[GW (G0W0 from PBE)] Ba2 F1 N1 (space group R3̄m, no. 166), external pressure of 6 GPa: calculated band-gap energy = 1.59 eV
[HSE06 hybrid DFT] Nb₂GaC MAX phase (space group P6₃/mmc, no. 194), -0.75% equibiaxial strain in (0001): near-Fermi-level density of states (DOS, window half-width ≈ 0.2 eV) = 0.326 states/eV per atom, strain energy = 1.537 meV/atom, half-trace of the in-plane stress tensor (compression negative) = -2.579 GPa
[PET-OMAD-S (machine-learned potential)] Al9 Nb1 W1 Zr1 (space group Fmm2, no. 42) (remark: without LO-TO splitting): maximum zone-center phonon frequency (no LO-TO splitting) = 372 cm^-1
[r2SCAN meta-GGA] sphalerite ZnTe: unit cell dimension a = 6.114 angstrom, theoretical density = 5.609 g/cc, nearest-neighbor distance averaged over all atoms = 2.647 angstrom, average distance d_avg from Te to the 4 nearest atoms = 2.647 angstrom [measured: a = 6.101 Å, density = 5.64 g/cm³ (zincblende)]
[EAM (force field)] Mo1 Ta4 (space group R3̄m, no. 166): average volume per atom = 17.5 Å3/atom
[r2SCAN meta-GGA] Y2VPO8 (space group I-4m2): calculated band-gap energy = 3.37 eV
[PET-OMAD-S (machine-learned potential)] La1 Si1 Zn1 (space group P6̄m2, no. 187), +3% equibiaxial strain in (0001), other strain components zero: frequency of the lowest Γ-point optical mode (negative values denote imaginary frequencies) = 78.70 cm^-1
[r2SCAN meta-GGA] Al2 In2 N3 Sb1 (space group Pm, no. 6): formation energy per atom = -0.35 eV/atom
[DFT (PBEsol)] Na1 Nb1 O2 (space group R3m, no. 160): static dielectric constant ε0 = 10.8
[B1WC] Ba4 Bi1 Br1 Te2 (space group I4/mmm, no. 139): average volume per atom = 41.6 Å3/atom
[HSE06 hybrid DFT] Au1 Cu1 I4 Rb1 Tl1 (space group C2, no. 5), uniaxial strain ∥ [100]: +0.5%: unit cell dimension a = 12.24 angstrom, unit-cell edge length b = 9.058 angstrom, unit-cell edge length c = 8.474 angstrom, theoretical density = 5.138 g/cc, nearest-neighbor distance averaged over all atoms = 2.789 angstrom, smallest first-neighbour distance of copper = 2.461 angstrom
[TPSS] Au2 Mo1 Zr3 (space group P4/mmm, no. 123), keeping the Zr₃MoRh₂ lattice: calculated band-gap energy = 0.00 eV